Computed values

Formula  Case  Method  Remark  Result
MoH2Cp adsorbed on Mo/Si-terminated tetragonal MoSi2(110)  -  rev-vdW-DF2  -  longest Mo–H bond in the adsorbed species 1.89 Å
the aqueous oxidation of the Si-Ge bond of SiH(GeH3)2-GeH3 (a cluster model of SiGe) by peracetic acid  3 further explicit waters, etchant at 1 mol/L, multistep oxidation  ωB97M-V/C-PCM//B3LYP-D4  this method missed its lab check; ωB97M-V's barriers for Ge and SiGe are far above those from measured etch rates  activation free energy at 25 °C (largest rise from the reactants or any earlier minimum) 131.5 kJ/mol; log10 of the pseudo-first-order Eyring rate constant per bond in s⁻¹ at 25 °C and 1 mol/L etchant -10.2
second intermediate (Int2) for OH⁻ attack on Si(GeH3)2F-GeH3 (a cluster representing SiGe) leading to Si–Ge bond rupture in water  3 further explicit waters, etchant at 1 mol/L, associative path; at this point: with the bond broken and a new group on the center  B3LYP-D4/C-PCM  -  Si-Ge bond distance (bond to the leaving group) 4.381 Å; new Si–O bond length 1.645 Å; new bond–leaving group bond angle 93 deg
metal-ferroelectric-metal stack of (111)-oriented Pca2_1 Hf0.5Zr0.5O2 and Cr(111) electrodes at zero bias  6 cation planes thick, ordered alloy, bcc Cr strained to fit the film, abrupt single-domain model, polarization counted from cubic fluorite, at the interface that the polarization points toward  r²SCAN+rVV10  not checked against measurements; the electrode is strained by up to 6.0%  interfacial O–Cr contact density (O in the film, Cr in the electrode) 8.8 per nm²; minimum d(O–Cr) across the interface (film O, electrode Cr) 1.84 Å; avg. contact length, film O to electrode Cr 1.97 Å; interfacial Hf–Cr contact density (Hf in the film, Cr in the electrode) 17.7 per nm²; minimum d(Hf–Cr) across the interface (film Hf, electrode Cr) 2.76 Å; avg. contact length, film Hf to electrode Cr 3.33 Å